r2SCAN+rVV10 predicts that Cr interstitial within a freestanding 2H-MoSe$_2$ monolayer (remark: the same atoms are lower as another defect; not checked against measurements) has an E^f[D^0] with bcc Cr as the Cr reservoir of 3.44 eV.

rev-vdW-DF2 predicts that N on Se's site beside a vacancy of Se in the same plane in free-standing monolayer 2H-WSe2 (remark: a lower bound, as the guest's own compounds aren't counted; not checked against measurements) has a neutral dopant formation energy in W-rich conditions with N$_2$(g) as the N reference of 2.19 eV and a neutral dopant formation energy in Se-rich conditions with N$_2$(g) as the N reference of 3.67 eV.

r2SCAN+rVV10 predicts that Sn on Mo's site in free-standing monolayer 2H-MoTe2 (remark: a lower bound, as the guest's own compounds aren't counted; not checked against measurements) has a neutral defect formation energy under Mo-rich conditions, with μ_Sn referenced to α-Sn of 3.09 eV and a neutral defect formation energy under Te-rich conditions, with μ_Sn referenced to α-Sn of 2.43 eV.

rev-vdW-DF2 gives interstitial tin within the layer of free-standing single-layer 1T-SnS$_2$ (remark: the same atoms are lower as another defect; not checked against measurements) a neutral formation energy referenced to α-Sn of 1.57 eV, a formation energy in charge state 0 with the chemical potentials at the Sn-rich limit of 1.57 eV and a formation energy in charge state 0 with the chemical potentials at the S-rich limit of 2.68 eV.

rev-vdW-DF2 predicts that substitutional In on the S site in freestanding 2H-MoS$_2$ monolayer (remark: a lower bound, as the guest's own compounds aren't counted; not checked against measurements) has an E$_f$(q = 0), Mo-rich, μ_In = μ(solid In) of 1.47 eV and an E$_f$(q = 0), S-rich, μ_In = μ(solid In) of 2.81 eV.

HSE06 predicts that (NH)_S in free-standing monolayer 2H-WS$_2$ (remark: a lower bound, as the guest's own compounds aren't counted; not checked against measurements) has an E$_f$ (q = 0), W-rich, μ_N from N$_2$ gas and μ_H from H$_2$ gas of -1.24 eV and an E$_f$ (q = 0), S-rich, μ_N from N$_2$ gas and μ_H from H$_2$ gas of 0.13 eV.

rev-vdW-DF2 predicts that an isolated H adatom on a free-standing β-As monolayer (remark: not checked against measurements) has a neutral defect formation energy referenced to H$_2$ gas of 1.08 eV.

r2SCAN+rVV10 predicts that H_ad on free-standing ML 2H-WTe$_2$ (remark: the same atoms are lower as another defect; not checked against measurements) has a neutral defect formation energy referenced to H$_2$ gas of 1.71 eV.

HSE06 gives 1T-PtSe$_2$ (monolayer, free-standing), defect: K adatom (remark: depends on the cell's size; a hybrid suits the metal reservoir poorly; not checked against measurements) an E^f[D^0] with bcc K as the K reservoir of -0.92 eV.

HSE06 gives As on S's site in free-standing monolayer GaS (remark: a lower bound, as the guest's own compounds aren't counted; not checked against measurements) an E$_f$(q = 0), Ga-rich, μ_As = μ(solid As) of 0.61 eV and an E$_f$(q = 0), S-rich, μ_As = μ(solid As) of 2.16 eV.

rev-vdW-DF2 gives Au replacing one Pd atom in isolated 1L pentagonal PdS$_2$ (remark: not checked against measurements) a formation energy when neutral (from fcc Au and fcc Pd) of 1.37 eV.

rev-vdW-DF2 gives substitutional defect S_Se in an unsupported 1T-HfSe$_2$ sheet one monolayer thick (remark: not checked against measurements) a formation energy when neutral (from α-S and solid Se) of -0.46 eV.

rev-vdW-DF2 gives an adatom of Se on free-standing monolayer GaSe (remark: the same atoms are lower as another defect; not checked against measurements) an E$_f$(q = 0), referenced to bulk Se of 1.51 eV, a formation energy in charge state 0 with the chemical potentials at the Ga-rich limit of 2.57 eV and a formation energy in charge state 0 with the chemical potentials at the Se-rich limit of 1.51 eV.

rev-vdW-DF2 predicts that tin adatom on free-standing monolayer hexagonal BN (remark: not checked against measurements) has a neutral formation energy referenced to α-Sn of 2.77 eV.

rev-vdW-DF2 gives 1T-SnSe$_2$ (monolayer, free-standing), defect: Ti adatom (remark: depends on the cell's size; the same atoms are lower as another defect; not checked against measurements) an E$_f$^0 referenced to hcp titanium of -1.26 eV.

r2SCAN+rVV10 predicts that an adatom of Ni on free-standing monolayer PdSe2 (pentagonal) (remark: depends on the cell's size; not checked against measurements) has an uncharged-defect formation energy (μ_Ni from bulk fcc Ni) of 1.18 eV.